V_Zn-V_Zn in zinc monoselenide (charge -2, atom: Se with 1 Se at 2.44 Å and 2 Zn at 2.49 Å, 1.9 Å from the defect) was studied in r2SCAN meta-GGA, where its Bader charge of Se (ground state) equals -0.32 e and its change in the Bader charge of Se (from the perfect crystal) equals 0.48 e.